Calculated properties

| Crystal | Symmetry | Functional | Result |
|---|---|---|---|
| (C₁₂H₁₄N₂)Br₂ | P1̄ | r2SCAN+rVV10 shifted to the HSE06 gap | RI (long-wavelength limit) 1.79; electronic part of the relative permittivity (εel) 3.21; n(589 nm) 1.85; optical anisotropy Δn in the long-wavelength limit 0.271; Δn at 589 nm 0.292; νd 17 |
| Ta₂O₅ | C2/m | r2SCAN+rVV10 | ⟨V_Bader⟩(Ta) 9.3 Å3; ⟨V_Bader⟩(O) 15.1 Å3 |
| Fr2HCl | R-3m | r2SCAN+rVV10 | average net Bader charge per Fr atom 0.81 e; average net Bader charge per H atom -0.76 e; average net Bader charge per Cl atom -0.86 e |
| LaIrGe3 | I4mm | r2SCAN meta-GGA | L* value 78; CIELAB red-green coordinate a* 1; colour coordinate b* 3; CIELAB chroma 4 |
| SrAg5Te4 | Immm | r2SCAN+rVV10 | calculated Eg (with SOC) 0.00 eV |
| BaAl2Si2O8 | P21/c | r2SCAN meta-GGA | hole effective mass at 10 degrees from the crystallographic c direction 23 m0; b-axis hole effective mass 34 m0; hole effective mass at 10° from the a* axis 46 m0 |
| Pt₃LaAs | P4/nmm | r2SCAN meta-GGA | σ_abs/V for a small spherical nanoparticle in water at λ = 400–700 nm 16 μm²/μm³; σ_abs/V for a small spherical nanoparticle in water at λ = 700–1350 nm 5.3 μm²/μm³ |
| Cs2KMn2Br7 | I4/mmm | HSE06 hybrid DFT | calculated energy band gap 4.47 eV |
| antiperovskite Li₃HTe | - | r2SCAN meta-GGA | volume per atom 14.8 A^3/atom |
| Ag₉Sr₂Ba | R3̄m | r2SCAN meta-GGA | imaginary dielectric function ε2 (interband only) at 0.5 eV 103; imaginary dielectric function ε2 (interband only) at 0.75 eV 70; imaginary dielectric function ε2 (interband only) at 1 eV 37; imaginary dielectric function ε2 (interband only) at 1.25 eV 24; imaginary dielectric function ε2 (interband only) at 1.5 eV 14; imaginary dielectric function ε2 (interband only) at 2 eV 7.1 |
| SnTiO₄ | I4₁md | r2SCAN meta-GGA | average net Bader charge per Ti atom 2.40 e; average net Bader charge per Sn atom 2.63 e; average net Bader charge per O atom -1.26 e |
| Sn₃PtPd₄La₂ | P4̄m2 | r2SCAN meta-GGA | first-neighbor distance r(Pd–Sn) 2.60 Å; first-neighbor distance r(Pd–Pt) 2.74 Å; first-neighbor distance r(La–Pd) 3.25 Å |